entrance-channel complex of the gas-phase Al(C2H5)3 + H → Al(C2H4)(C2H5)2 + H2 abstraction, spin doublet / r2SCAN-D4//ωB97X-D3(BJ) (remark: not checked against measurements) / enthalpy change from the free reactants at 298 K -89.3 kJ/mol
clean Ru(0001), band of the C-H stretch of CH bonded to two C and two Ru (2 modes per cell) at the reacting site after the step RuCp2 → C10H9Ru* + H* (RuCp2 dissociates at a C-H bond of a ring), supercell cross-section 1.0 nm² / DFT (PBEsol) (remark: such values missed their lab check in r2SCAN+rVV10; the product may have lower forms) / intensity-weighted harmonic frequency ΣI_iω_i/ΣI_i 3035 cm-1
amorphous In-Ga-Zn oxide (In:Ga:Zn = 5:1:3), In atom (with a share of the trapped electrons; neighbours O at 2.16, 2.24, 2.28, 2.31 and 2.34 Å; nearest metal In at 3.15 Å; 1.87 Å from the defect) at an O vacancy (charge 0; the missing O was bonded to 4 In; nearest metals In at 1.8 Å, In at 1.9 Å, In at 1.9 Å, In at 3.6 Å and In at 3.7 Å) / HSE06 ΔSCF on r2SCAN geometries (remark: not checked against measurements; a learned potential made the glass) / In 3d core-level binding energy shift relative to the In average in the defect-free film -0.15 eV
cubic Ta [Im-3m, #229], random substitution of tantalum by iridium, 12.0 defects per 100 lattice sites / DFT (PBEsol) / minimum interatomic distance r_min for Ir-Ir pairs 2.84 angstrom / d_min(Ir–Ta) 2.67 angstrom / minimum interatomic distance r_min for Ta-Ta pairs 2.70 angstrom
amorphous InGaZnO4 with 6.9 OH per nm², band of the symmetric W-O stretch of O bonded to Ga and W (mixed with the Ga-O stretch of O bonded to Ga and W; one mode per cell) at the reacting site after the step O-H* + O-WF5* → (O)2WF4* + HF (earlier: WF6 binds at O-H and loses F as HF), 1.2 nm² cell / DFT (PBEsol) (remark: such values missed their lab check in r2SCAN+rVV10; one small patch, and a learned potential made the glass; the product may have lower forms) / ν̃_harm 888 cm-1
wurtzite AlN, B–Li defect pair (B_Al–Li_Al), charge 0, spin 1, about C1 symmetry, nucleus: N with 3 Al at 1.89 to 1.90 Å and 1 Li at 2.27 Å, 3.46 Å from the atom with the most spin / hybrid DFT (HSE06) / ¹⁴N isotropic hyperfine coupling constant 10.4 MHz / dipolar hyperfine coupling T of ¹⁴N (A∥ = A_iso + 2T) 16.9 MHz / ¹⁴N nuclear quadrupole coupling constant 5.30 MHz / EFG asymmetry (V_xx − V_yy)/V_zz 0.03 / spin-up minus spin-down electron count in the atom's Voronoi cell 0.724 electrons / s contribution to the site's PAW-sphere spin magnetisation 0.017 electrons
B3 AlP, Sn dopant on a P site (Sn_P), +1 charge state with 2 unpaired e⁻, excluding scattering by free carriers / r2SCAN + T-matrix and Boltzmann transport (remark: this method missed its lab check on dopants that give free carriers; the defect's scattering is probably a little low; leaves out scattering by the defect's spin or reorientation; rough, as its electronic state depends on the k-points) / threshold defect concentration (10% decrease in lattice thermal conductivity κ_lat, 300 K) 1e+18 per cm³ / threshold defect concentration (50% decrease in lattice thermal conductivity κ_lat, 300 K) 2.4e+19 per cm³
free-standing (10-10) film of 4 cation layers cut from hexagonal (P-3m1) La2O3, 2×1 slab supercell, top and bottom each binding 2 HF per 48 Å² cell, (hkl) in the 3.9 × 3.9 × 6.1 Å setting / r2SCAN on r2SCAN+rVV10 geometries (remark: not checked against measurements) / surface energy (mean of both faces, relative to the crystal and free HF at 0 K) -0.56 J/m2 / energy relative to bulk hexagonal (P-3m1) phase and free HF at 0 K -208.2 meV per cation
4H-SiC [P63mc, #186], S–C defect pair (S_C–C_i), at the h site of C, total magnetic moment 0 μ_B for q = +2 and 1 μ_B for q = +1 / DFT (r2SCAN) (remark: it has rearranged away from the named sites; the pair isn't bound at some charges; such energies were too low in their lab check) / classical (Franck-Condon) emission energy for radiative electron capture at charge +2 1.21 eV / E_opt (vertical), hole photoionization to the valence band from charge +2 1.39 eV
P substituting for Ru at the coincidence interface of RuAl(110) with N-terminated TiN(111), one solute atom per 1.64 nm², matched at 13:21 surface cells, rotated by 11.3°, TiN strained by 1.7% and -1.2% / DFT (r2SCAN) (remark: this method missed its lab check; an idealized interface, with no sites tried inside the TiN; the host has moments that may be an artifact) / Rice-Wang embrittlement energy per solute atom, signed negative for embrittlers and positive for cohesion enhancers, solute ending up on the TiN fracture surface -0.84 eV / ΔW_sep (solute on the TiN fracture surface) -0.08 J/m2
P on Si's site near the interface of SiO2 on the polar faces of 4H-SiC, 1.4 Å into the 4H-SiC from interface 2, the C face, (000-1), of 4H-SiC against SiO2, at a site bonded to 4 C / hybrid DFT (HSE06) (remark: one site in one model) / total spin moment in charge state -1 0.00 μB / length of the shortest bond formed by the P atom, with C, charge state -1 1.849 angstrom / intrinsic atomic orbital (IAO) partial charge of P in charge state -1 0.62 e
gas-phase protolysis Ti(N(CH3)2)2Cl2 + N2H4 → Ti(N(CH3)2)(NH2NH)Cl2 + HN(CH3)2 / ωB97M-V//ωB97X-D3(BJ) (remark: this method missed its lab check on activation energies) / activation enthalpy ΔH‡ at 298 K for the singlet pathway from isolated reactants 19.6 kJ/mol
Ta2N [P-31m], Br migration by the interstitial mechanism, at the highest saddle for diffusion within the (001) plane, Br next to 6 Ta and 4 N / DFT (r2SCAN) / Br Bader charge -0.93 e / bromine atomic volume V from Bader partitioning 16.1 Å³
h-BN [P63/mmc, #194], N–H defect pair (N_B–H_i), at the measured lattice, charge 0, spin 1/2, about Cs symmetry, nucleus: H with 1 N at 1.00 Å, part of the defect, 1.99 Å from the atom with the most spin / hybrid DFT (HSE06) / isotropic hyperfine constant a of the ¹H nucleus 5.93 MHz / axial component b of the ¹H hyperfine tensor (with A∥ = a + 2b) 6.68 MHz / spin-up minus spin-down electron count in the atom's Voronoi cell 0.012 electrons / s contribution to the site's PAW-sphere spin magnetisation 0.001 electrons
clean Cu(111), reaction Si2H6 → SiH3* + SiH3* (dissociative adsorption), periodic surface cell, 0.88 nm² / rev-vdW-DF2//r2SCAN+rVV10 (remark: not checked against measurements) / adsorption energy prior to reaction, negative for binding -0.85 eV / reaction energy from separated reactants to product -0.71 eV / E(product, best site found) − E(separated reactants) -1.16 eV
tetragonal (P4mm) PbZr0.5Ti0.5O3(001) sandwiched between LaO-terminated LaNiO3(001) electrodes under short-circuit conditions, film 17 cation planes thick, (Zr,Ti)O2 termination, ordered-alloy model, LaNiO3 (cubic perovskite) strained to fit the film, abrupt monodomain interfaces / RPBE on r2SCAN+rVV10 geometries (remark: not checked against measurements; the electrode is strained by up to 5.1%; sensitive to spin; carriers spilled into the film in r2SCAN+rVV10, so barriers and fields reflect a pinned band edge, not the interface) / out-of-plane internal field E_int in the film (positive if parallel to the polarization) -5.1 MV/cm
monoclinic ZrO2, Tc dopant on a Zr site (Tc_Zr), overall spin moment 2 μB when the defect charge is -1, 1 μB when it is -2 / DD-r2SCAN (remark: the spin is unsure; such values missed their lab check) / vertical absorption energy for exciting an electron from the defect at charge -2 to the conduction band 1.68 eV
a Si dangling bond (backed by two O and one Si) near the interface of SiO2 on Si0.75Ge0.25(110) strained to Si, 1.4 Å into the amorphous SiO2 from interface 1, total charge -1, reaction: Si-H → H in one of that atom's back bonds / hybrid DFT (HSE06) (remark: one path at one site in one model; the bonds that change differ from those named; the reactants have a lower arrangement; this method missed its lab check) / barrier for the forward reaction 0.25 eV
V_O with added S near the a-HfO2/a-SiO2 interface, depth in a-HfO2 = 0.3 Å, relative to interface 1 / hybrid DFT (HSE06) (remark: one site in one model) / total spin moment in charge state +4 0.00 μB / length of the shortest bond formed by the S atom, with O, charge state +4 1.459 angstrom / intrinsic atomic orbital (IAO) partial charge of S in charge state +4 1.01 e
surface reaction in which Ir(cod)(Cp)* splits into Ir(cyclo[CCH2CH2CHCHCH2CH2CH])(Cp)* and H* on an Ir(100) slab, cod: 1,5-cyclooctadiene / rev-vdW-DF2 (remark: this method missed its lab check) / forward barrier E_a,fwd, referenced to the adsorbed reactant 0.84 eV / transition-state energy referenced to the vapor-phase reactant -0.94 eV
magnesium and germanium co-doped AlN, hexagonal BN-like polymorph with planarity enforced, 16.7% and 16.7% of cation sites respectively, σ = 0, single SQS configuration, Al32Mg8Ge8N48 / DFT (r2SCAN) (remark: the same calculation in HSE06 missed its lab check) / calculated band gap E_g (counting any defect levels) 2.22 eV
monoclinic (P21/c) HfO2 with La on 6.25% of the cation sites and compensating vacancies on 1.56% of the O sites, clamped to the polar phase's (001) plane at -3% biaxial strain, in its own lowest orientation, one quasi-random Hf30La2O63 cell / r2SCAN+rVV10 (remark: not checked against measurements) / energy relative to the polar o-phase (Pca2_1) film -7.8 meV per formula unit
single Nb atom on freestanding 1T-PtS2 monolayer with two S vacancies at nearest sites on opposite faces / r2SCAN+rVV10 (remark: this method missed its lab check; the empty opening is metastable; at its deepest site the atom has taken the place of one Pt, which it pushed off; a lower state that displaces an atom of the sheet isn't counted) / −ΔE_ads at the most stable site, relative to the free atom 7.00 eV / energy at the most stable site relative to bulk Nb -0.24 eV
amorphous indium zinc oxide with an atomic In:Zn ratio of 1:1, O atom (bonded to 1 In and 3 Zn; 2.96 Å from the defect) at an O vacancy holding one H (charge -1; as H on metal; the missing O was bonded to 3 In; nearest metals In at 2.1 Å, In at 2.2 Å, In at 2.3 Å, Zn at 3.1 Å and Zn at 3.2 Å) / LAK on r2SCAN geometries (remark: such values missed their lab check; a learned potential made the glass; it may ionize in a larger cell; metals trap two of the electrons, and in HSE06 such forms are almost never as stable as charge +1) / ¹⁷O NMR quadrupolar coupling parameter C_Q -1.38 MHz
β-Si3N4(0001) with 6.0 NH2 and 6.0 NH per nm², reaction Ta-N-H* + Ti(NMe2)4 → Ta-N-Ti(NMe2)3* + HNMe2 (next cycle's ligand exchange; following N-H* + TaCl5 → N-TaCl4* + HCl and then N-TaCl4* + NH3 → N-TaCl3(NH2)* + HCl and then N-TaCl3(NH2)* + NH3 → N-TaCl2(NH2)2* + HCl and then N-TaCl2(NH2)2* + NH3 → N-TaCl(NH2)3* + HCl and then N-TaCl(NH2)3* + NH3 → N-Ta(NH2)4* + HCl; the grafted Ta is bonded to one NH of the surface), 1.50 nm² cell / r2SCAN+rVV10 / change in zero-point energy upon adsorption, before any reaction 0.00 eV
encounter complex of RhH(CO)4 and GeH2 preceding the gas-phase insertion that yields Rh(GeH3)(CO)4, spin-zero state / PW6B95-D3(BJ)//ωB97X-D3(BJ) (remark: not checked against measurements) / enthalpy change from the free reactants at 298 K -59.8 kJ/mol
the product complex of the gas-phase ligand exchange TaH2Br3 + AlH3 → TaH3Br2 + AlH2Br, singlet / PW6B95-D3(BJ)//ωB97X-D3(BJ) (remark: not checked against measurements) / enthalpy change from the free reactants at 298 K -170.5 kJ/mol
a-InGaZnO (In:Ga:Zn = 2:1:3), In atom (bonded to 5 O; to 6 O without the defect; 2.66 Å from the defect) at an O vacancy (charge +2; the missing O was bonded to 2 In and 1 Zn; nearest metals Zn at 2.4 Å, Zn at 2.6 Å, In at 2.7 Å, In at 3.0 Å and In at 3.1 Å) / DFT (r2SCAN) (remark: such values missed their lab check, which had only other elements; a learned potential made the glass) / ¹¹⁵In nuclear quadrupole coupling constant (C_Q) 305 MHz / electric-field-gradient (EFG) asymmetry η 0.58
monoclinic HfO2 [P21/c, #14], N–vacancy defect pair (N_O–V_O), O sites with 4 Hf ligands, mean bond length 2.20 Å, and 4 Hf ligands, mean bond length 2.20 Å, net spin moment 1 μB when the charge is 0 and 0 μB when it is -1, metastable geometry at charge 0 / hybrid DFT (HSE06) (remark: the host also self-traps holes; such values missed their lab check) / full width at half maximum of the emission band at 0 K for hole capture at charge -1 0.48 eV
sapphire (Al2O3), Ge–Y defect pair (Ge_Al–Y_Al), charge 0, spin 1/2, about C3 symmetry, nucleus: Y with 6 O at 2.07 to 2.27 Å, part of the defect, 2.98 Å from the atom with the most spin / PBEsol on HSE06 geometries (remark: this charge is never the stable one; the isotropic part lacks core polarization) / ⁸⁹Y isotropic hyperfine coupling constant 1.66 MHz / anisotropic ⁸⁹Y hyperfine parameter b (A∥ = a + 2b) -0.12 MHz
silicon nitride wet-etch step in which H2O cleaves the Si-N bond of the model cluster Si(NH2)3-NH2 in aqueous solution, microsolvated by 6 additional waters, in pure water, associative channel, not the lowest located / ωB97M-V/C-PCM//B3LYP-D4 (remark: this method missed its lab check; ωB97M-V's Si-N barriers are far below those from measured etch rates) / largest free energy barrier at 25 °C measured from the reactants or any preceding minimum 83.7 kJ/mol
vapor-phase conversion of TaHBr4 and BH3 into TaH2Br3 and BH2Br by exchange of ligands / PBE0-D3(BJ)//ωB97X-D3(BJ) (remark: not checked against measurements) / H(products) − H(reactants) at 298 K 51.7 kJ/mol